Task: estimate the r2SCAN with independent particles and HSE06's gap, at 589 nm result for ZnSn4O2(BO3)2 (space group P-4).
Answer: birefringence at 589 nm (if below the direct band gap) 0.114 and refractive index n at 589 nm (below the direct band gap) 2.15